HSE06@PBE predicts that LaY₂LuO₆ in P3m1 (+4.5% [0001] uniaxial strain) has a calculated bandgap energy of 5.89 eV.